With r²SCAN, we obtain for Ca2PdGa12 (P4/mmm, No. 123) an average Bader volume of Ca of 14.6 Å^3, an average Bader volume of Pd of 20.1 Å^3 and an average Bader volume of Ga of 20.0 Å^3.
Calculations on C6H8Ag5N3O11S2 (C2/m, No. 12) with r2SCAN+rVV10 yield an average Bader volume of Ag of 19.5 Å^3, an average Bader volume of C of 8.1 Å^3, an average Bader volume of O of 14.0 Å^3, an average Bader volume of N of 11.5 Å^3, an average Bader volume of H of 3.9 Å^3 and an average Bader volume of S of 5.1 Å^3.
Calculations on CrNiP (Pnma, No. 62) with r²SCAN yield an average Bader volume of Cr of 9.9 Å^3, an average Bader volume of Ni of 10.6 Å^3 and an average Bader volume of P of 15.0 Å^3.
With r²SCAN, we obtain for RbInP2O7 (P21/c, No. 14) an average Bader volume of Rb of 26.2 Å^3, an average Bader volume of In of 11.2 Å^3, an average Bader volume of P of 2.8 Å^3 and an average Bader volume of O of 16.4 Å^3.
Calculations on YZr (Pmmn, No. 59) with r²SCAN yield an average Bader volume of Y of 25.6 Å^3 and an average Bader volume of Zr of 29.9 Å^3.
Calculations on GaTi2V2S8 (Imm2, No. 44) with r²SCAN yield an average Bader volume of Ga of 12.9 Å^3, an average Bader volume of Ti of 9.0 Å^3, an average Bader volume of V of 9.7 Å^3 and an average Bader volume of S of 24.3 Å^3.
Calculations on C19H16N2O (P-1) with r2SCAN+rVV10 yield an average Bader volume of C of 10.2 Å^3, an average Bader volume of H of 6.4 Å^3, an average Bader volume of O of 17.8 Å^3 and an average Bader volume of N of 16.7 Å^3.
Calculations on MnRh3Al2 (P-3m1, No. 164) with r²SCAN yield an average Bader volume of Mn of 9.9 Å^3, an average Bader volume of Rh of 20.0 Å^3 and an average Bader volume of Al of 5.4 Å^3.
With r²SCAN, we obtain for Ba2ZnGa3 (Fmmm, No. 69) an average Bader volume of Ba of 30.2 Å^3, an average Bader volume of Zn of 25.5 Å^3 and an average Bader volume of Ga of 28.8 Å^3.
With r²SCAN, we obtain for Tl2CuRhF6 (Fm-3m, No. 225) an average Bader volume of Tl of 24.5 Å^3, an average Bader volume of Cu of 10.1 Å^3, an average Bader volume of Rh of 12.4 Å^3 and an average Bader volume of F of 12.2 Å^3.
Calculations on CsCa(CO3)F (P-62m) with r²SCAN yield an average Bader volume of Cs of 32.0 Å^3, an average Bader volume of Ca of 11.9 Å^3, an average Bader volume of C of 3.5 Å^3, an average Bader volume of O of 15.6 Å^3 and an average Bader volume of F of 17.3 Å^3.
Calculations on Pt12InSn3 (P4/mmm, No. 123) with r²SCAN yield an average Bader volume of Pt of 17.2 Å^3, an average Bader volume of In of 12.9 Å^3 and an average Bader volume of Sn of 13.5 Å^3.
Calculations on Sr2RhIrO8 (P-1, No. 2) with r²SCAN yield an average Bader volume of Sr of 16.8 Å^3, an average Bader volume of Rh of 10.3 Å^3, an average Bader volume of Ir of 10.6 Å^3 and an average Bader volume of O of 14.7 Å^3.
Calculations on Al2O3 (C2/c, No. 15) with r²SCAN yield an average Bader volume of Al of 3.3 Å^3 and an average Bader volume of O of 13.1 Å^3.
Calculations on MoCoNi2 (I-4m2, No. 119) with r²SCAN yield an average Bader volume of Mo of 13.1 Å^3, an average Bader volume of Co of 11.0 Å^3 and an average Bader volume of Ni of 11.2 Å^3.
With r²SCAN, we obtain for SmZnPO (R-3m, No. 166) an average Bader volume of Sm of 16.5 Å^3, an average Bader volume of Zn of 13.2 Å^3, an average Bader volume of P of 24.6 Å^3 and an average Bader volume of O of 14.6 Å^3.
Calculations on (NH4)2Nd2(CO3)(C2O4)3·2H2O (P-1, No. 2) with r2SCAN+rVV10 yield an average Bader volume of N of 14.9 Å^3, an average Bader volume of H of 2.3 Å^3, an average Bader volume of Nd of 15.6 Å^3, an average Bader volume of C of 4.6 Å^3 and an average Bader volume of O of 15.7 Å^3.
With r²SCAN, we obtain for Y5Mg8Cu5 (Pmma, No. 51) an average Bader volume of Y of 18.5 Å^3, an average Bader volume of Mg of 13.4 Å^3 and an average Bader volume of Cu of 37.8 Å^3.
With r²SCAN, we obtain for VPd14Pt (P4/mmm, No. 123) an average Bader volume of V of 10.0 Å^3, an average Bader volume of Pd of 15.1 Å^3 and an average Bader volume of Pt of 16.6 Å^3.
With r²SCAN, we obtain for ScIrAl2 (Cmcm, No. 63) an average Bader volume of Sc of 11.4 Å^3, an average Bader volume of Ir of 36.2 Å^3 and an average Bader volume of Al of 10.6 Å^3.
Calculations on Sc3MgGa (Cmcm, No. 63) with r²SCAN yield an average Bader volume of Sc of 16.3 Å^3, an average Bader volume of Mg of 15.8 Å^3 and an average Bader volume of Ga of 39.0 Å^3.
Calculations on Ta2Mn5AlB2 (P4/mbm, No. 127) with r²SCAN yield an average Bader volume of Ta of 13.7 Å^3, an average Bader volume of Mn of 12.2 Å^3, an average Bader volume of Al of 9.4 Å^3 and an average Bader volume of B of 9.4 Å^3.
Calculations on Co2Pd3 (R-3m) with r²SCAN yield an average Bader volume of Co of 11.5 Å^3 and an average Bader volume of Pd of 14.8 Å^3.
Calculations on US4Cl (P-1) with r2SCAN+rVV10 yield an average Bader volume of U of 17.4 Å^3, an average Bader volume of S of 24.7 Å^3 and an average Bader volume of Cl of 24.5 Å^3.
With r²SCAN, we obtain for Co3Cu2Ga8 (Cmmm, No. 65) an average Bader volume of Co of 12.9 Å^3, an average Bader volume of Cu of 14.1 Å^3 and an average Bader volume of Ga of 14.6 Å^3.
With r²SCAN, we obtain for LaRh (Pnma, No. 62) an average Bader volume of La of 22.2 Å^3 and an average Bader volume of Rh of 25.0 Å^3.
Calculations on Y2ZnGa2 (C2/m, No. 12) with r²SCAN yield an average Bader volume of Y of 17.5 Å^3, an average Bader volume of Zn of 19.9 Å^3 and an average Bader volume of Ga of 25.9 Å^3.
With r²SCAN, we obtain for Na3Sm2YS6 (C2/m, No. 12) an average Bader volume of Na of 9.4 Å^3, an average Bader volume of Sm of 17.6 Å^3, an average Bader volume of Y of 14.4 Å^3 and an average Bader volume of S of 33.7 Å^3.
Calculations on BaSeO3 (P21/m, No. 11) with r²SCAN yield an average Bader volume of Ba of 24.2 Å^3, an average Bader volume of Se of 14.7 Å^3 and an average Bader volume of O of 16.2 Å^3.
With r2SCAN+rVV10, we obtain for YSnTe (P4/nmm) an average Bader volume of Y of 16.5 Å^3, an average Bader volume of Sn of 30.1 Å^3 and an average Bader volume of Te of 37.1 Å^3.
Calculations on W2B (I4/mcm, No. 140) with r²SCAN yield an average Bader volume of W of 13.8 Å^3 and an average Bader volume of B of 9.1 Å^3.
Calculations on Ni2Co3Te3O16 (Cm, No. 8) with r2SCAN+U yield an average Bader volume of Ni of 9.1 Å^3, an average Bader volume of Co of 7.8 Å^3, an average Bader volume of Te of 8.9 Å^3 and an average Bader volume of O of 12.8 Å^3.